Formula  Symmetry  System  Functional  Remark  Result  experiment
α-SnSe  Pnma  +1.5% uniaxial strain along [001]  HSE06  -  theoretical smallest valence-to-conduction band gap at the same k-point 1.440 eV  unstrained SnSe (Pnma): smallest direct gap = 1.3 eV
rhombohedral In2Ga4AlSb7  R3m  ε_biax = +1.5% in the (11-20) plane  HSE06  -  theoretical smallest valence-to-conduction band gap at the same k-point 0.230 eV  -
tetragonal RbAgC2  P42/mmc  with the lattice vectors of CsAgC2  HSE06  -  theoretical smallest valence-to-conduction band gap at the same k-point 3.929 eV; optical transition energy (median) 7.809 eV  -
triclinic C14H12N2O4  P-1  ε_biax = -0.8% in the (001) plane  LDA  -  theoretical smallest valence-to-conduction band gap at the same k-point 2.860 eV  -
monoclinic C8H4N2S2  P21/c  -  r2SCAN+D3(BJ)  -  theoretical smallest valence-to-conduction band gap at the same k-point 3.090 eV  -
triclinic C12H4Cl4Se2S4  P-1  -  HSE06  -  theoretical smallest valence-to-conduction band gap at the same k-point 0.355 eV  -
trigonal Hf4SnS9Se  P3m1  -  HSE03  -  theoretical smallest valence-to-conduction band gap at the same k-point 2.010 eV  -
InAl4N2P3  I-4m2  -  HSE06  doubtful  theoretical smallest valence-to-conduction band gap at the same k-point 0.437 eV  -
tetragonal Ag2CdSiSe4  I-42m  -  HSE06  -  theoretical smallest valence-to-conduction band gap at the same k-point 1.469 eV; hole conductivity effective mass (directional harmonic mean) 0.739 mₑ  -
trigonal ordered In0.5Al0.5As  P3m1  ε_biax = -3% in the (11-20) plane  evGW0@r2SCAN  -  theoretical smallest valence-to-conduction band gap at the same k-point 1.663 eV  -
AgAlSe2  P-4m2  +1.5% biaxial strain in the (001) plane  HSEsol  -  theoretical smallest valence-to-conduction band gap at the same k-point 1.632 eV; optical transition energy (median) 6.312 eV  unstrained AgAlSe2 (chalcopyrite, I-42d): band gap = 2.55 eV
CsK3S2  P-4m2  on the lattice of CsRb3S2  DD-r2SCANH  -  theoretical smallest valence-to-conduction band gap at the same k-point 4.124 eV  -